First-principles data

An O atom (bonded to 1 Si at 1.69 Å and 3 Hf at 2.31 to 2.53 Å; 4.6 Å from the defect's centre; 1.1 Å into the amorphous HfO2 from the SiO2/HfO2 interface nearest the channel's upper face) at an O vacancy (charge +2; 0.1 Å into the amorphous SiO2 from the SiO2/HfO2 interface nearest the channel's upper face) in a stack of Si(001)/SiO2/HfO2 stack was studied in HSE06 ΔSCF (remark: atoms' shifts narrowly missed their lab check; one small model of the interface; includes a wider rearrangement of the stack; a final state kept from drawing electrons into an empty level; includes this model's interface dipole), where its core-level O 1s binding-energy shift (relative to the mean line inside the amorphous SiO2 on the channel's upper face without the defect) equals 0.13 eV.

Within r²SCAN ΔSCF, an O atom (bonded to 2 Hf at 2.03 to 2.17 Å and 1 Ti at 2.15 Å; bonded to the added Ti; 4.3 Å into the amorphous HfO2 from the electrode's outer plane) at Ti on Hf's site (2.1 Å into the amorphous HfO2 from the electrode's outer plane) in a stack of amorphous HfO2 film with TiN(001) top and bottom electrodes (remark: atoms' shifts narrowly missed their lab check; one small model of the interface; the stack has a lower, rebuilt form; the shift's zero is unsure by a few tenths of an eV) is found to have a core-level O 1s binding-energy shift (relative to the mean line 3 to 5.5 Å from the metal in the amorphous HfO2 without the defect) of -0.30 eV.